Calculated properties

## non-crystalline Ga-Zn oxide of metal composition Ga:Zn = 2:1, O atom (neighbours Ga at 1.91 Å (which has 4 O), Ga at 1.97 Å (4 O), Ga at 2.09 Å (5 O), Zn at 2.25 Å (4 O); 2.0 Å from the defect) at an O vacancy (charge +2; the missing O was bonded to 2 Ga and 1 Zn; nearest metals Zn at 1.9 Å, Ga at 1.9 Å, Ga at 3.0 Å, Zn at 3.3 Å and Ga at 3.5 Å)
HSE06 ΔSCF on r2SCAN geometries results
remark: not checked against measurements; a learned potential made the glass; without the cell's charged background, about 0.2 eV higher per unit of positive charge
O 1s XPS binding energy shift vs. the mean over O atoms in the defect-free film: 1.01 eV

## non-crystalline Ga-Zn oxide of metal composition Ga:Zn = 1:1, O atom (neighbours Ga at 1.83 Å (which has 4 O), Zn at 1.97 Å (4 O), Zn at 2.07 Å (4 O), Zn at 2.31 Å (4 O)), defect-free, quenched sample 3
LAK ΔSCF on r2SCAN geometries results
remark: not checked against measurements; a learned potential made the glass
O 1s XPS binding energy shift vs. the mean over O atoms in the defect-free film: -0.26 eV

## amorphous 1:1:4 indium-gallium-zinc oxide, O atom (neighbours Ga at 1.90 Å (which has 4 O), Zn at 2.03 Å (4 O), Zn at 2.14 Å (4 O), In at 2.17 Å (4 O)), defect-free, quenched sample 6
LAK ΔSCF on r2SCAN geometries results
remark: not checked against measurements; a learned potential made the glass
O 1s XPS binding energy shift vs. the mean over O atoms in the defect-free film: 0.33 eV

## glassy Ga2O3, O atom (of a hydroxyl; neighbours Ga at 1.89 Å (which has 4 O), Ga at 2.05 Å (5 O); H at 0.985 Å; 0.99 Å from the defect) at interstitial H (charge -1; as a hydroxyl; nearest metals Ga at 2.3 Å, Ga at 2.3 Å, Ga at 2.4 Å, Ga at 2.5 Å and Ga at 2.9 Å)
LAK ΔSCF on r2SCAN geometries results
remark: a learned potential made the glass; metals trap two of the electrons; includes a lasting rearrangement of the glass; without the cell's charged background, about 0.2 eV higher per unit of positive charge
O 1s XPS binding energy shift vs. the mean over O atoms in the defect-free film: 1.13 eV